Calculated properties

r2SCAN meta-GGA run on Mn2CoNi4Cu in #139 finished: maximum magnetic moment on an individual atom = 3.58 μB, μ0M = 1.47 T, magnitude of the spin polarisation of the Fermi-level density of states = 52 %, lowest energy among non-FM spin configurations, referenced to FM = 35 meV per magnetic atom
r2SCAN+rVV10 run on Zr2TiS3Br3 in Pmmn finished: maximum magnetic moment on an individual atom = 0.59 μB, μ0M = 0.00 T, magnitude of the spin polarisation of the Fermi-level density of states = 0.00 %, lowest energy among non-FM spin configurations, referenced to FM = -11 meV per magnetic atom
r2SCANh run on Mn3Ti2SnO12 in #35 finished: maximum magnetic moment on an individual atom = 2.55 μB, μ0M = 0.19 T, lowest energy among non-FM spin configurations, referenced to FM = -13 meV per magnetic atom
r2SCAN+U run on MnTi2O5 in #9 finished: maximum magnetic moment on an individual atom = 4.01 μB, μ0M = 0.00 T, lowest energy among non-FM spin configurations, referenced to FM = -13 meV per magnetic atom
r2SCAN meta-GGA run on MnNi2Al3 in #123 (remark: the magnetic order is undecided) finished: maximum magnetic moment on an individual atom = 3.11 μB, μ0M = 0.46 T, magnitude of the spin polarisation of the Fermi-level density of states = 1 %, lowest energy among non-FM spin configurations, referenced to FM = 2 meV per magnetic atom
r2SCAN meta-GGA run on Lu3ZrN4 in #194 (remark: the magnetic order is undecided) finished: maximum magnetic moment on an individual atom = 0.21 μB, μ0M = 0.00 T, magnitude of the spin polarisation of the Fermi-level density of states = 0.00 %, lowest energy among non-FM spin configurations, referenced to FM = -3 meV per magnetic atom
r2SCAN+rVV10 run on NiWSe2Cl2 in #156 (remark: the magnetic order is undecided) finished: maximum magnetic moment on an individual atom = 1.57 μB, μ0M = 0.19 T, lowest energy among non-FM spin configurations, referenced to FM = 0.0 meV per magnetic atom
r2SCAN+U run on NaCuPt2O6 in #65 (remark: the magnetic order is undecided) finished: maximum magnetic moment on an individual atom = 0.58 μB, μ0M = 0.19 T, magnitude of the spin polarisation of the Fermi-level density of states = 20 %, lowest energy among non-FM spin configurations, referenced to FM = 1 meV per magnetic atom